DFT results

With r²SCAN+SOC, we obtain for the (100) surface of LaCu2P2 (I4/mmm) (7.7 Å film) an E_vac − EF of 4.10 eV. With mBEEF, we obtain for a sheet of NbW2S5Te (Cm) (2 layers) (remark: doubtful) an E_vac − EF of 5.52 eV.